Calculated properties

[r2SCAN] (001) orthorhombic NiSi₂Tm surface [Cmcm, No. 63], spin-unpolarized: surface energy = 1.5 J m-2